{"compound": "TmTc2", "space_group": "P63/mmc", "method": "r²SCAN", "remark": "4f levels left out", "calculated band gap [eV]": 0.00}
{"compound": "MnP-type IrSi", "space_group": "No. 62", "method": "PBEsol", "energy of formation [eV/atom]": -0.73, "measured": "formation enthalpy -0.69383 eV/atom"}
{"compound": "orthorhombic WReIrB6", "space_group": "No. 40", "method": "r²SCAN", "density [g/cm³]": 12.56, "energy above competing phases [meV/atom]": 3, "cohesive energy [eV/atom]": 6.99, "states at Fermi level [per eV per atom]": 0.19}
{"compound": "orthorhombic GeOsS", "space_group": "No. 31", "method": "r2SCAN+rVV10", "volume [Å³/atom]": 15.8}
{"compound": "KVCl6", "space_group": "C2/c", "method": "r²SCAN", "volume [Å³/atom]": 25.2}
{"compound": "rhombohedral Mo2Tc2C", "space_group": "No. 166", "method": "r²SCAN", "density [g/cm³]": 10.09, "cohesive energy [eV/atom]": 6.23, "states at Fermi level [per eV per atom]": 0.828}
{"compound": "monoclinic Ni5O6", "space_group": "No. 12", "method": "r2SCAN+U", "volume [Å³/atom]": 9.6}
{"compound": "monoclinic Be2B2O5", "space_group": "No. 4", "method": "r2SCANh", "calculated band gap [eV]": 9.87}